DFT results

Calculations on Ca2ClF3 (R3m) with DFT (PBEsol) yield a minimum optical phonon frequency ω_min at the Γ point (imaginary modes negative) of 96.49 1/cm, a ⟨ε∞⟩ of 2.538, an orientationally averaged refractive index in the long-wavelength limit of 1.593 and a ne − no of -0.016.